DFT results

ordered Mg0.5Zn0.5Te (space group P-4m2, No. 115) by HSEsol (remark: doubtful: it includes the strain energy of another functional's geometry) → energy of mixing from ZnTe and MgTe in the F-43m structure 17.00 meV/atom